Calculated properties

According to r²SCAN on r²SCAN+rVV10 geometries, the reaction Si-Si + NH3 → Si-NH2 + H-Si of one molecule with one Si-Si bond in a-SiO_x with x = 1.75 (simulation cell: Si₄₀O₇₀) (lowest found in a search over such bonds) (remark: the same calculation in r2SCAN+rVV10 missed its lab check on reaction energies; the glass is a bond-switching model) has a reaction energy ΔE referenced to the isolated molecule and the bare glass, negative if favorable of -0.71 eV.
According to HSE06 on r²SCAN geometries, the metal atom (of those within 4 Å) whose 1s level changes most at an O vacancy (charge +2) in amorphous In-Ga-Zn oxide (In:Ga:Zn = 4:1:1) (remark: such values missed their lab check; a learned potential made the glass; some sites include a lasting rearrangement of the glass) has a site-averaged magnitude of the ⁶⁷Zn NMR quadrupolar coupling C_Q (7 such Zn sites) of 33.2 MHz, a ⁶⁷Zn C_Q magnitude (min of 7 Zn sites) of 17.4 MHz, a ⁶⁷Zn NMR quadrupolar coupling magnitude abs(C_Q), highest of 7 Zn sites of 53.5 MHz and a 1σ scatter of absolute ⁶⁷Zn C_Q values over 7 sites occupied by Zn of 14.0 MHz.
At the optB88-vdW//rev-vdW-DF2 level, the reaction CH3C(CH)NH2* → CH3C(C)NH2* + H* on Co/Si-terminated CoSi2(110) (remark: not checked against measurements) shows a surface reaction energy ΔE, each adsorbate in its own cell of 0.50 eV.
According to r2SCAN, the Ru_Mo-C_i pair in Mo (space group Im3̄m, cubic) (108-site supercell, 3.56 Å apart, sharing 2 host neighbours, C beside 6 Mo) has a nearest C–Mo separation of 1.95 Å.